{"formula": "ScAlN2", "sg": "R-3m", "case": "Ga substituting for Al, 1 in 7", "xc": "GGA-PBEsol", "lattice parameter a [angstrom]": 3.044, "unit-cell parameter c [angstrom]": 14.71, "mean distance between the dopant and its 6 nearest neighbours [angstrom]": 2.132, "relative change in volume per atom [%]": 0.811}
{"formula": "MnNiP", "sg": "P-62m", "xc": "GGA-PBE", "lattice parameter a [angstrom]": 5.858, "unit-cell parameter c [angstrom]": 3.457}
{"formula": "SnMoS4", "sg": "P-6m2", "case": "at a (0001) biaxial strain of +2.4%", "xc": "rev-vdW-DF2", "lattice parameter a [angstrom]": 3.467, "unit-cell parameter c [angstrom]": 11.95}
{"formula": "InCu7O4", "sg": "C2/m", "case": "zinc incorporated on the copper sublattice (Zn_Cu) (site 1 of 4), on 1 of 14 sublattice sites", "xc": "r²SCAN", "lattice parameter a [angstrom]": 6.184, "b lattice parameter [angstrom]": 5.947, "unit-cell parameter c [angstrom]": 9.418, "mean distance between the dopant and its 2 nearest neighbours [angstrom]": 1.945, "relative change in volume per atom [%]": -0.818}
{"formula": "InGaO3", "sg": "R3c", "case": "phosphorus incorporated on the indium sublattice (P_In), on 1 of 8 sublattice sites", "xc": "LDA", "lattice parameter a [angstrom]": 5.223, "unit-cell parameter c [angstrom]": 13.67, "mean distance between the dopant and its 6 nearest neighbours [angstrom]": 2.061, "relative change in volume per atom [%]": 0.194}
{"formula": "Sn2Si3CGe4", "sg": "Imm2", "xc": "r²SCAN", "lattice parameter a [angstrom]": 3.878, "b lattice parameter [angstrom]": 3.935, "unit-cell parameter c [angstrom]": 27.98}
{"formula": "SnBiSbTe4", "sg": "R3m", "xc": "rev-vdW-DF2", "lattice parameter a [angstrom]": 4.407, "unit-cell parameter c [angstrom]": 41.67, "mass density [g/cm^3]": 6.822, "average distance from each atom to its closest neighbor [angstrom]": 3.102, "mean interlayer distance [angstrom]": 13.89}
{"formula": "2H-SiC", "sg": "P63mc", "case": "As substituting for C, 1 in 24", "xc": "r²SCAN", "lattice parameter a [angstrom]": 3.101, "unit-cell parameter c [angstrom]": 5.110, "mean distance between the dopant and its 4 nearest neighbours [angstrom]": 2.217, "relative change in volume per atom [%]": 2.989}
{"formula": "Mg3AsSb", "sg": "Pm", "case": "indium incorporated on the magnesium sublattice (In_Mg) (10-fold site), on 1 of 18 sublattice sites", "xc": "GGA-PBE", "lattice parameter a [angstrom]": 4.452, "b lattice parameter [angstrom]": 4.657, "unit-cell parameter c [angstrom]": 6.609, "mean distance between the dopant and its 10 nearest neighbours [angstrom]": 3.106, "relative change in volume per atom [%]": 1.599}
{"formula": "AlSb", "sg": "Cmc2_1", "case": "silicon incorporated on the aluminum sublattice (Si_Al), (11-20)-oriented, in-plane biaxial strain of +1.2%, 1 of 16 sites doped", "xc": "GGA-PBE", "lattice parameter a [angstrom]": 4.358, "b lattice parameter [angstrom]": 7.702, "unit-cell parameter c [angstrom]": 7.320, "mean distance between the dopant and its 4 nearest neighbours [angstrom]": 2.710, "relative change in volume per atom [%]": -0.122}
{"formula": "GeSi2O6", "sg": "C2", "case": "gallium incorporated on the germanium sublattice (Ga_Ge), on 1 of 4 sublattice sites", "xc": "LDA", "lattice parameter a [angstrom]": 8.612, "b lattice parameter [angstrom]": 4.844, "unit-cell parameter c [angstrom]": 5.447, "mean distance between the dopant and its 4 nearest neighbours [angstrom]": 1.806, "relative change in volume per atom [%]": 0.973}
{"formula": "MgZn3S4", "sg": "Pmm2", "case": "phosphorus incorporated on the sulfur sublattice (P_S) (next to 2 Mg and 2 Zn), doped with 12.5% phosphorus and biaxially strained by +3% in the (001) plane", "xc": "GGA-PBE", "lattice parameter a [angstrom]": 4.009, "b lattice parameter [angstrom]": 8.027, "unit-cell parameter c [angstrom]": 5.328, "mean distance between the dopant and its 4 nearest neighbours [angstrom]": 2.434, "relative change in volume per atom [%]": 0.535}
{"formula": "CoFe2O4", "sg": "Fd-3m", "xc": "GGA-PBE", "lattice parameter a [angstrom]": 8.137, "mass density [g/cm^3]": 5.785, "average distance from each atom to its closest neighbor [angstrom]": 1.929, "Fe–neighbour distance averaged over the 6 closest atoms [angstrom]": 1.946, "experiment": "a = 8.38 Å, density = 5.29 g/cm³ (spinel, X-ray density)"}
{"formula": "GeSi4", "sg": "R-3m", "xc": "GGA-PBE", "lattice parameter a [angstrom]": 3.911, "unit-cell parameter c [angstrom]": 47.85}
{"formula": "cubic TiP2O7", "sg": "Pa-3", "case": "silicon incorporated on the phosphorus sublattice (Si_P), on 1 of 8 sublattice sites", "xc": "GGA-PBEsol", "lattice parameter a [angstrom]": 8.189, "mean distance between the dopant and its 4 nearest neighbours [angstrom]": 1.615, "relative change in volume per atom [%]": 0.947}
{"formula": "rock-salt CaS", "sg": "Fm-3m", "case": "bismuth incorporated on the sulfur sublattice (Bi_S), x_Bi = 12.5%", "xc": "GGA-PBEsol", "lattice parameter a [angstrom]": 5.739, "mean distance between the dopant and its 6 nearest neighbours [angstrom]": 2.989, "relative change in volume per atom [%]": 5.774}